PBEsol run on Ir₂CoNiAl₄ (P4mm) finished: lowest Γ-point phonon frequency excluding acoustic modes (imaginary reported as negative) = 89.87 cm^-1
rVV10 run on BTe₃O₃F₁₅ (P6₃/m), +3% biaxial strain in the (0001) plane finished: electron band mass = 1.25 m₀
HSEsol run on SnInSbTe₄, 2D sheet (remark: doubtful) finished: CBM depth below vacuum = 4.88 eV
PET-MAD-S 1.6 (machine-learned potential) run on Ag₂SnSbSe₄ (P2/m), -3.6% biaxial strain in the (001) plane finished: strain energy = 15.09 meV per atom, average in-plane normal stress (+ tensile, − compressive) = -2.981 GPa